First-principles data

Nb12Al3Sb in Pmmm by r²SCAN => interband contribution to ε2 at 0.5 eV 108, interband contribution to ε2 at 0.75 eV 64, interband contribution to ε2 at 1 eV 38, interband contribution to ε2 at 1.25 eV 38, interband contribution to ε2 at 1.5 eV 30, interband contribution to ε2 at 2 eV 27
monoclinic La3Mg7Rh4 in C2/m by r²SCAN => interband contribution to ε2 at 3 eV 12, interband contribution to ε2 at 5 eV 5.1
triclinic Zr6PtO in P-1 by r²SCAN => interband contribution to ε2 at 0.5 eV 72, interband contribution to ε2 at 0.75 eV 49, interband contribution to ε2 at 1 eV 37, interband contribution to ε2 at 1.25 eV 32, interband contribution to ε2 at 1.5 eV 28, interband contribution to ε2 at 2 eV 23
CaCu6Ga2 in P4/mmm by r²SCAN => interband contribution to ε2 at 3 eV 5.8, interband contribution to ε2 at 5 eV 5.6
anti-ThCr2Si2-type Dy2BiO2 by r²SCAN => interband contribution to ε2 at 0.5 eV 11, interband contribution to ε2 at 0.75 eV 2.3, interband contribution to ε2 at 1 eV 0.89, interband contribution to ε2 at 1.25 eV 0.41, interband contribution to ε2 at 1.5 eV 0.22, interband contribution to ε2 at 2 eV 0.15
Pd5Ga2Al in Pbam by r²SCAN => interband contribution to ε2 at 0.5 eV 67, interband contribution to ε2 at 0.75 eV 77, interband contribution to ε2 at 1 eV 61, interband contribution to ε2 at 1.25 eV 35, interband contribution to ε2 at 1.5 eV 23, interband contribution to ε2 at 2 eV 16
MnFe4 in I4/m by r²SCAN => interband contribution to ε2 at 3 eV 15, interband contribution to ε2 at 5 eV 6.4
orthorhombic Cu5Al in Amm2 by r²SCAN => interband contribution to ε2 at 0.5 eV 88, interband contribution to ε2 at 0.75 eV 75, interband contribution to ε2 at 1 eV 45, interband contribution to ε2 at 1.25 eV 26, interband contribution to ε2 at 1.5 eV 20, interband contribution to ε2 at 2 eV 11
Sc4IrAl3 in Pmmm by r²SCAN => interband contribution to ε2 at 3 eV 13, interband contribution to ε2 at 5 eV 8.5
rhombohedral CoNi2Cu in R-3m by r²SCAN => interband contribution to ε2 at 3 eV 13, interband contribution to ε2 at 5 eV 4.1
tetragonal YSc4Zn5 in P4/mmm by r²SCAN => interband contribution to ε2 at 0.5 eV 17, interband contribution to ε2 at 0.75 eV 6.0, interband contribution to ε2 at 1 eV 6.0, interband contribution to ε2 at 1.25 eV 16, interband contribution to ε2 at 1.5 eV 22, interband contribution to ε2 at 2 eV 17
hexagonal Sr2AgAuAs2 in P-6m2 by r2SCAN+rVV10 => interband contribution to ε2 at 3 eV 13, interband contribution to ε2 at 5 eV 7.4
monoclinic TiSnSe3 in P21/m by r2SCAN+rVV10 => interband contribution to ε2 at 3 eV 11, interband contribution to ε2 at 5 eV 11
Y6Bi3As2Te in C2/m by r2SCAN+rVV10 => interband contribution to ε2 at 0.5 eV 1.1, interband contribution to ε2 at 0.75 eV 0.79, interband contribution to ε2 at 1 eV 3.3, interband contribution to ε2 at 1.25 eV 7.1, interband contribution to ε2 at 1.5 eV 8.8, interband contribution to ε2 at 2 eV 10
hexagonal Pd5AgGa3 in P63/mcm by r²SCAN => interband contribution to ε2 at 3 eV 8.6, interband contribution to ε2 at 5 eV 6.2
orthorhombic Mg2Ir2Ge in Immm by r²SCAN => interband contribution to ε2 at 0.5 eV 40, interband contribution to ε2 at 0.75 eV 19, interband contribution to ε2 at 1 eV 13, interband contribution to ε2 at 1.25 eV 13, interband contribution to ε2 at 1.5 eV 17, interband contribution to ε2 at 2 eV 12
rhombohedral Ni3Sn2Se2 in R-3m by r²SCAN => interband contribution to ε2 at 3 eV 17, interband contribution to ε2 at 5 eV 12
hexagonal LiHoSn in P63mc by r²SCAN => interband contribution to ε2 at 0.5 eV 15, interband contribution to ε2 at 0.75 eV 10, interband contribution to ε2 at 1 eV 15, interband contribution to ε2 at 1.25 eV 16, interband contribution to ε2 at 1.5 eV 19, interband contribution to ε2 at 2 eV 23
tetragonal Zr5Ru4Ag in P4/mmm by r²SCAN => interband contribution to ε2 at 3 eV 17, interband contribution to ε2 at 5 eV 13
orthorhombic ScGaGe in Cmmm by r²SCAN => interband contribution to ε2 at 0.5 eV 72, interband contribution to ε2 at 0.75 eV 62, interband contribution to ε2 at 1 eV 51, interband contribution to ε2 at 1.25 eV 37, interband contribution to ε2 at 1.5 eV 27, interband contribution to ε2 at 2 eV 22
Ba4CrTa3O12 in Im-3m by r2SCAN+U => interband contribution to ε2 at 0.5 eV 5.9, interband contribution to ε2 at 0.75 eV 11, interband contribution to ε2 at 1 eV 4.2, interband contribution to ε2 at 1.25 eV 1.7, interband contribution to ε2 at 1.5 eV 0.76, interband contribution to ε2 at 2 eV 0.21
rhombohedral Zr2PtAl3 in R-3m by r²SCAN => interband contribution to ε2 at 0.5 eV 92, interband contribution to ε2 at 0.75 eV 52, interband contribution to ε2 at 1 eV 36, interband contribution to ε2 at 1.25 eV 28, interband contribution to ε2 at 1.5 eV 28, interband contribution to ε2 at 2 eV 19
tetragonal Sr2Pd4CuAs3 in P-4m2 by r²SCAN => interband contribution to ε2 at 3 eV 8.4, interband contribution to ε2 at 5 eV 5.5
cubic Hf3Au in Pm-3n by r²SCAN => interband contribution to ε2 at 3 eV 11, interband contribution to ε2 at 5 eV 5.7